TASK on r2SCAN geometries gives GaSb (F-43m) with Zn on 1.56% of the Ga sites (2.7×10²⁰ cm⁻³) (periodic array of neutral dopants, at the undoped r2SCAN+rVV10 lattice, no spin-orbit coupling) (remark: not checked against measurements) a depth of E_F below the valence-band edge for rigid undoped-host bands with the same hole count of 0.175 eV and a g(E_F) of the undoped host in the rigid-band model at equal hole concentration of 2.5e+21 per eV per cm³.
r²SCAN predicts that GaAlAs2 in the P-4m2 structure with 12.5% Zn occupancy of the Al sublattice (1.4×10²¹ cm⁻³) (ordered alloy supercell, periodic charge-neutral doping, pristine r2SCAN lattice constants, SOC not included) (remark: not checked against measurements) has an E_V − E_F of 0.262 eV and an E_C − E_F of 1.626 eV.
r²SCAN gives InAlP2 (P-4m2) with Be on 6.25% of the Al sites (6.8×10²⁰ cm⁻³) (ordered alloy, periodic array of neutral dopants, at the undoped r2SCAN lattice, no spin-orbit coupling) (remark: not checked against measurements) a depth of E_F below the valence-band edge for rigid undoped-host bands with the same hole count of 0.213 eV and a g(E_F) of the undoped host in the rigid-band model at equal hole concentration of 6.8e+21 per eV per cm³.
TASK on r2SCAN geometries gives bulk CdTe (F-43m) in which 6.25% of the cadmium sites are occupied by sodium (impurity density 9.0×10²⁰ cm⁻³) (periodic doping, neutral charge state, lattice vectors held at pristine r2SCAN+rVV10 values, SOC off) (remark: not checked against measurements) a depth of E_F below the valence-band edge for rigid undoped-host bands with the same hole count of 0.199 eV and a g(E_F) of the undoped host in the rigid-band model at equal hole concentration of 7.1e+21 per eV per cm³.
LAK on r2SCAN geometries predicts that bulk AlSb (F-43m) in which 1.56% of the antimony sites are occupied by silicon (impurity density 2.7×10²⁰ cm⁻³) (periodic doping, neutral charge state, lattice vectors held at pristine r2SCAN+rVV10 values, SOC off) (remark: not checked against measurements) has a depth of E_F below the valence-band edge for rigid undoped-host bands with the same hole count of 0.115 eV and a g(E_F) of the undoped host in the rigid-band model at equal hole concentration of 3.6e+21 per eV per cm³.
r²SCAN predicts that GaP (F-43m) with 6.25% of the P atoms replaced by C (1.5×10²¹ cm⁻³) (neutral dopants on a regular lattice, r2SCAN cell of the dopant-free crystal, SOC off) (remark: not checked against measurements) has an E_V − E_F of 0.319 eV and an E_C − E_F of 2.174 eV.
LAK on r2SCAN geometries predicts that the P-4m2 phase of GaAlAs2 with cadmium substituted for 6.25% of its gallium atoms (6.8×10²⁰ dopants per cm³) (ordered alloy supercell, periodic charge-neutral doping, pristine r2SCAN lattice constants, SOC not included) (remark: not checked against measurements) has an ε_v − ε_F for the undoped host with a jellium background at matched hole concentration of 0.185 eV.
HSE06 on r2SCAN geometries predicts that AlAs (F-43m) with Cd on 3.12% of the Al sites (6.8×10²⁰ cm⁻³) (periodic array of neutral dopants, at the undoped r2SCAN lattice, no spin-orbit coupling) (remark: not checked against measurements) has an ε_v − ε_F for the undoped host with a jellium background at matched hole concentration of 0.153 eV.
LAK on r2SCAN geometries predicts that bulk GaP (F-43m) in which 1.56% of the phosphorus sites are occupied by silicon (impurity density 3.9×10²⁰ cm⁻³) (neutral dopants on a regular lattice, r2SCAN cell of the dopant-free crystal, SOC off) (remark: not checked against measurements) has an E_V − E_F of 0.120 eV and an E_C − E_F of 2.266 eV.
r²SCAN gives GaP (F-43m) with Be on 3.12% of the Ga sites (7.7×10²⁰ cm⁻³) (periodic array of neutral dopants, at the undoped r2SCAN lattice, no spin-orbit coupling) (remark: not checked against measurements) a depth of E_F below the valence-band edge for rigid undoped-host bands with the same hole count of 0.216 eV and a g(E_F) of the undoped host in the rigid-band model at equal hole concentration of 5.5e+21 per eV per cm³.
r²SCAN gives cubic BN (F-43m) with Be/(Be+B) = 6.25% (5.3×10²¹ cm⁻³) (neutral dopants on a regular lattice, r2SCAN cell of the dopant-free crystal, SOC off) (remark: not checked against measurements; the Fermi level is uncertain) an E_V − E_F of 0.438 eV and an E_C − E_F of 5.438 eV.
TASK on r2SCAN geometries gives bulk SiGe (F-43m) in which 3.12% of the germanium sites are occupied by beryllium (impurity density 7.3×10²⁰ cm⁻³) (ordered alloy supercell, periodic charge-neutral doping, pristine r2SCAN lattice constants, SOC not included) (remark: not checked against measurements) an E_V − E_F of 0.474 eV and an E_C − E_F of 1.474 eV.
r²SCAN predicts that C-doped InAlP2 (P4̅m2), 1.56% C_P, 3.4×10²⁰ cm⁻³ (ordered alloy supercell, periodic charge-neutral doping, pristine r2SCAN lattice constants, SOC not included) (remark: not checked against measurements) has a depth of E_F below the valence-band edge for rigid undoped-host bands with the same hole count of 0.151 eV and a g(E_F) of the undoped host in the rigid-band model at equal hole concentration of 4.2e+21 per eV per cm³.
r2SCAN on r2SCAN+rVV10 geometries predicts that 2H-phase MoSe2 (P63/mmc) with 1% Sb-for-Se substitution (dopant concentration 3.2×10²⁰ cm⁻³) (non-SOC calculation, bulk layered phase, ordered array of charge-neutral dopants, undoped lattice constants from r2SCAN+rVV10) (remark: not checked against measurements) has a depth of E_F below the valence-band edge for rigid undoped-host bands with the same hole count of 0.180 eV and a g(E_F) of the undoped host in the rigid-band model at equal hole concentration of 2.7e+21 per eV per cm³.
TASK on r2SCAN geometries gives AlP (F-43m) with Be on 3.12% of the Al sites (7.6×10²⁰ cm⁻³) (periodic array of neutral dopants, at the undoped r2SCAN lattice, no spin-orbit coupling) (remark: not checked against measurements) an E_V − E_F of 0.129 eV and an E_C − E_F of 2.597 eV.
r²SCAN gives bulk SiGe (F-43m) in which 3.12% of the germanium sites are occupied by zinc (impurity density 7.3×10²⁰ cm⁻³) (ordered alloy supercell, periodic charge-neutral doping, pristine r2SCAN lattice constants, SOC not included) (remark: not checked against measurements) an ε_v − ε_F for the undoped host with a jellium background at matched hole concentration of 0.447 eV.